First-principles data

Crystal; Case; Functional; Remark; Result
unmodified copper (100); ordered monolayer of the phosphonic acid C4H11O3P (R-PO(OH)2 → RPO3H* + ½ H2, R = butyl), Γ = 5.26 molecules nm⁻², 2/cell; rev-vdW-DF2; "not checked against measurements; a proton has passed between the heads, so the equation gives their average form"; "reaction energy per molecule relative to the uncoated surface and gas-phase molecules (negative = favorable) -1.96 eV; ΔE_rxn per unit area (vs uncoated surface + gas, negative if exothermic) -10.3 eV/nm²"
pristine m-HfO2(001); ordered monolayer of the alcohol C18H38O (R-OH → RO* + H*, R = octadecyl, H* on a surface anion), Γ = 3.79 molecules nm⁻², 1/cell; optB88-vdW on rev-vdW-DF2 geometries; not checked against measurements; reaction energy per molecule relative to the uncoated surface and gas-phase molecules (negative = favorable) -4.22 eV
Si(111), with one H on each top Si atom; ordered monolayer of the alkyne C10H18 (Si-H* + R-C≡CH → Si-CH=CHR*, R = octyl), 3.13 molecules per nm², 2 per cell; BEEF-vdW on rev-vdW-DF2 geometries; not checked against measurements; reaction energy per molecule relative to the uncoated surface and gas-phase molecules (negative = favorable) -2.36 eV
bare (101) surface of anatase TiO2; ordered monolayer of the thiol C2H6S (R-SH → RS* + H*, R = ethyl, H* on a surface anion), Γ = 3.45 molecules nm⁻², 2/cell; r²SCAN+rVV10 on rev-vdW-DF2 geometries; "not checked against measurements; protons moved, so the layer isn't quite the equation's product"; reaction energy per molecule relative to the uncoated surface and gas-phase molecules (negative = favorable) -0.98 eV
bare Co(0001); ordered monolayer of the amine C4H11N (R-NH2 → RNH2*, R = butyl), 4.76 molecules per nm², 1 per cell; r²SCAN+rVV10 on rev-vdW-DF2 geometries; not checked against measurements; "reaction energy per molecule relative to the uncoated surface and gas-phase molecules (negative = favorable) -1.05 eV; φ (uncoated substrate) 5.11 eV"
hydroxylated α-Al2O3(0001) surface with 15.3 bridging OH groups per nm²; ordered monolayer of the silanetriol C8H20O3Si (O-H* + R-Si(OH)3 → O-Si(OH)2R* + H2O, R = octyl), Γ = 3.41 molecules nm⁻², 2/cell; r²SCAN+rVV10 on rev-vdW-DF2 geometries; "not checked against measurements; the silanes aren't cross-linked"; reaction energy per molecule relative to the uncoated surface and gas-phase molecules (negative = favorable) -1.00 eV
unmodified tungsten (110); ordered monolayer of the carboxylic acid C13H10O2 (R-COOH → RCOO* + ½ H2, R = biphenyl-4-yl), Γ = 4.72 molecules nm⁻², 2/cell; rev-vdW-DF2; not checked against measurements; "reaction energy per molecule relative to the uncoated surface and gas-phase molecules (negative = favorable) -2.82 eV; ΔE_rxn per unit area (vs uncoated surface + gas, negative if exothermic) -13.3 eV/nm²; φ (uncoated substrate) 5.07 eV"
unmodified molybdenum (110); ordered monolayer of the carboxylic acid C19H38O2 (R-COOH → RCOO* + ½ H2, R = octadecyl), Γ = 4.09 molecules nm⁻², 2/cell; rev-vdW-DF2; "not checked against measurements; a carboxylate has bent over, and binds through its carbon too"; "reaction energy per molecule relative to the uncoated surface and gas-phase molecules (negative = favorable) -3.79 eV; ΔE_rxn per unit area (vs uncoated surface + gas, negative if exothermic) -15.5 eV/nm²"
hydroxylated α-quartz SiO2(0001) (9.7 geminal silanols/nm²); ordered monolayer of the silanetriol C10H7F17O3Si (O-H* + R-Si(OH)3 → O-Si(OH)2R* + H2O, R = 1H,1H,2H,2H-perfluorodecyl), Γ = 2.44 molecules nm⁻², 1/cell; optB88-vdW on rev-vdW-DF2 geometries; "not checked against measurements; the silanes aren't cross-linked"; reaction energy per molecule relative to the uncoated surface and gas-phase molecules (negative = favorable) -1.61 eV
pristine m-WO3(001); ordered monolayer of the phosphonic acid C11H25O4P (R-PO(OH)2 → RPO3H* + H*, R = 11-hydroxyundecyl, H* on a surface anion), Γ = 1.84 molecules nm⁻², 1/cell; optB88-vdW on rev-vdW-DF2 geometries; "not checked against measurements; protons moved, so the layer isn't quite the equation's product"; reaction energy per molecule relative to the uncoated surface and gas-phase molecules (negative = favorable) -3.29 eV
unmodified ruthenium (0001); ordered monolayer of the phosphonic acid C6H7O3P (R-PO(OH)2 → RPO3H* + ½ H2, R = phenyl), Γ = 3.17 molecules nm⁻², 1/cell; r²SCAN+rVV10 on rev-vdW-DF2 geometries; not checked against measurements; "reaction energy per molecule relative to the uncoated surface and gas-phase molecules (negative = favorable) -2.59 eV; φ (uncoated substrate) 5.17 eV"
unfunctionalized TiN(100); ordered monolayer of the thiol C6H6S (R-SH → RS* + ½ H2, R = phenyl), Γ = 3.74 molecules nm⁻², 1/cell; BEEF-vdW on rev-vdW-DF2 geometries; not checked against measurements; "reaction energy per molecule relative to the uncoated surface and gas-phase molecules (negative = favorable) -1.18 eV; φ (uncoated substrate) 3.15 eV"
unfunctionalized Cu2O(111); ordered monolayer of the phosphonic acid C6H7O3P (R-PO(OH)2 → RPO3H* + H*, R = phenyl, H* on a surface anion), Γ = 4.84 molecules nm⁻², 3/cell; BEEF-vdW on rev-vdW-DF2 geometries; "not checked against measurements; a non-stoichiometric surface may be more stable; not every molecule is bonded to the surface; protons moved, so the layer isn't quite the equation's product; includes a rearrangement of the surface"; reaction energy per molecule relative to the uncoated surface and gas-phase molecules (negative = favorable) -1.60 eV